Within DFT-r2SCAN, a neutral vacant scandium site (Va_{Sc}) (site 1 of 3) in orthorhombic AlSc7N8 (space group Cmmm) (32-atom cell, from the pure elements) (remark: doubtful: it includes the strain energy of another functional's geometry) is found to have a formation energy E_f of 9.96 eV.
orthorhombic Nb6AsP5(010) (space group Imm2) (5.0 Å film) was studied in DFT-PBEsol, where its surface energy per unit area equals 2.94 J/m^2.